First-principles data

Calculations on tetragonal perovskite SrZrO3 with SevenNet-0 (machine-learned potential) yield a total energy with respect to the Pm-3m structure of -42.18 meV atom⁻¹. With PBE0, we obtain for cubic PbHfO3 (space group #221) (optimization started from an orthorhombic Pmmm cell) a total energy with respect to the Pm-3m structure of 0.00 meV atom⁻¹. Calculations on tetragonal PbTiO3 with LDA yield a total energy with respect to the Pm-3m structure of -17.53 meV atom⁻¹.